{"compound": "Ge4SeS3", "space_group": "P-1", "system": "phosphorus atom occupying a sulfur lattice site (P_S), ordered-alloy cell, site 2i, Ge coordination number 3, mean interatomic distance to these Ge atoms 2.44 Å", "method": "r2SCAN+rVV10", "QTAIM charge of the P atom with the defect in the 0 charge state [e]": -0.74, "QTAIM charge of the P atom with the defect in the -1 charge state [e]": -0.81}
{"compound": "zinc-blende cadmium telluride", "space_group": "F-43m", "system": "phosphorus atom occupying a cadmium lattice site (P_Cd)", "method": "r2SCAN+rVV10", "QTAIM charge of the P atom with the defect in the +1 charge state [e]": 0.09}
{"compound": "Ge4Se3S", "space_group": "P-1", "system": "phosphorus atom occupying a germanium lattice site (P_Ge), ordered alloy, 2i site coordinated by 1 S and 2 Se, mean distance 2.53 Å", "method": "r2SCAN+rVV10", "QTAIM charge of the P atom with the defect in the +1 charge state [e]": 0.56, "QTAIM charge of the P atom with the defect in the -1 charge state [e]": 0.04}
{"compound": "inverse spinel zinc orthostannate", "space_group": "P4122", "system": "phosphorus interstitial (P_i)", "method": "r²SCAN", "QTAIM charge of the P atom with the defect in the +5 charge state [e]": 3.88, "QTAIM charge of the P atom with the defect in the +3 charge state [e]": 2.45, "QTAIM charge of the P atom with the defect in the +1 charge state [e]": 1.34}